Calculated properties

tetragonal YSrS2 [P4/nmm, tetragonal] by r2SCAN+rVV10 => shear modulus G 46 GPa, Young's modulus (Y) 114 GPa
RhPt3Sb4 [P2/m] by DFT (r2SCAN) => shear modulus G 39 GPa, Young's modulus (Y) 108 GPa
tetragonal AlF3 (aluminum fluoride) [P4/nmm, tetragonal] by DFT (r2SCAN) => shear modulus G 78 GPa, Young's modulus (Y) 191 GPa
cubic FeMn3V4 [Im-3m, cubic] by DFT (r2SCAN) => shear modulus G 86 GPa, Young's modulus (Y) 198 GPa
orthorhombic InZn2HgNaTe5 [P212121, orthorhombic] by r2SCAN+rVV10 => shear modulus G 17 GPa, Young's modulus (Y) 43 GPa
palladseite (Pd17Se15) by DFT (r2SCAN) => shear modulus G 34 GPa, Young's modulus (Y) 93 GPa
tetragonal Re4W2NbTa2 [I4/mmm, tetragonal] by DFT (r2SCAN) => shear modulus G 146 GPa, Young's modulus (Y) 377 GPa
RbNbO3 [Pm-3m] by DFT (r2SCAN) => shear modulus G 128 GPa, Young's modulus (Y) 314 GPa
RbCu2PaS4 [C2/m] by DFT (r2SCAN) => shear modulus G 18 GPa, Young's modulus (Y) 46 GPa
tetragonal ThBiO [P4/nmm, tetragonal] by r2SCAN+rVV10 => shear modulus G 54 GPa, Young's modulus (Y) 137 GPa
rhombohedral ZnHoPO [R-3m, rhombohedral] by DFT (r2SCAN) => shear modulus G 64 GPa, Young's modulus (Y) 161 GPa
orthorhombic CdF2·2H2O [C2221, orthorhombic] by r2SCAN+D4 => shear modulus G 19 GPa, Young's modulus (Y) 50 GPa
alpha-yttrium dicarbide by DFT (r2SCAN) => shear modulus G 47 GPa, Young's modulus (Y) 124 GPa
Pd2AlO6 [Pbcn] by DFT (r2SCAN) => shear modulus G 111 GPa, Young's modulus (Y) 283 GPa
rhombohedral BN (boron nitride) [R3m, rhombohedral] by r2SCAN+rVV10 => shear modulus G 406 GPa, Young's modulus (Y) 907 GPa; vs measured: BN (cubic, F-43m): shear modulus 405 GPa (polycrystal, 298 K, binderless sintered, grain size 2-12 um); BN (phase not stated): Young's modulus 85.5 GPa (ceramic, 298 K, parallel to grain)
tetragonal Ga2BeSiN4 [I-42m, tetragonal] by DFT (r2SCAN) => shear modulus G 139 GPa, Young's modulus (Y) 343 GPa
MgBeS2 [I-42d] by r2SCAN+rVV10 => shear modulus G 36 GPa, Young's modulus (Y) 92 GPa
orthorhombic WTa6TiP8 [Cmm2, orthorhombic] by DFT (r2SCAN) => shear modulus G 127 GPa, Young's modulus (Y) 317 GPa
orthorhombic NiGe2 (nickel digermanide) [Cmce, orthorhombic] by DFT (r2SCAN) => shear modulus G 52 GPa, Young's modulus (Y) 136 GPa
monoclinic GaZn8LiSe2S8 [P21, monoclinic] by DFT (r2SCAN) => shear modulus G 32 GPa, Young's modulus (Y) 83 GPa
rhombohedral Sb7Te [R3m, rhombohedral] by r2SCAN+D4 => shear modulus G 12 GPa, Young's modulus (Y) 34 GPa
trigonal Co2Zr4As5 [P-3m1, trigonal] by DFT (r2SCAN) => shear modulus G 52 GPa, Young's modulus (Y) 137 GPa
tetragonal YLa2Sr2BaTe6 [P-4m2, tetragonal] by r2SCAN+rVV10 => shear modulus G 26 GPa, Young's modulus (Y) 65 GPa
orthorhombic AlPdO4 [Cmmm, orthorhombic] by DFT (r2SCAN) => shear modulus G 94 GPa, Young's modulus (Y) 247 GPa
tetragonal BiY2O2 [I4/mmm, tetragonal] by DFT (r2SCAN) => shear modulus G 36 GPa, Young's modulus (Y) 94 GPa
monoclinic IrGa2Cu3O6 [C2/m, monoclinic] by DFT (r2SCAN) => shear modulus G 59 GPa, Young's modulus (Y) 158 GPa
orthorhombic Al5ZnRh6 [Immm, orthorhombic] by DFT (r2SCAN) => shear modulus G 119 GPa, Young's modulus (Y) 300 GPa
Ba2Cu2Te [R-3m] by DFT (r2SCAN) => shear modulus G 17 GPa, Young's modulus (Y) 44 GPa
Zr3Ta8C7 [P-3m1] by DFT (r2SCAN) => shear modulus G 163 GPa, Young's modulus (Y) 404 GPa
monoclinic thallium monosulfide [C2/c, monoclinic] by r2SCAN+rVV10 => shear modulus G 12 GPa, Young's modulus (Y) 30 GPa
triclinic NaV2Mo2O12As [P-1, triclinic] by r2SCAN+rVV10 => shear modulus G 32 GPa, Young's modulus (Y) 70 GPa
tetragonal Sc2C3 [I4/mmm, tetragonal] by DFT (r2SCAN) => shear modulus G 64 GPa, Young's modulus (Y) 167 GPa